Calculated properties

At the r²SCAN+rVV10 level, orthorhombic LaOS (110) deposited on orthorhombic MgB7 (001) shows a W_sep of 1.79 J/m², a shortest distance across the interface of 1.87 angstrom and an interface dipole potential step ΔV of -1.52 eV.
According to r²SCAN+rVV10 with HSE06 band edges, P63/mmc WS2(0001) on 6H SiC(0001)B has a valence-band offset (film minus the substrate) of 0.230 eV and a conduction-band offset (film minus the substrate) of -1.18 eV.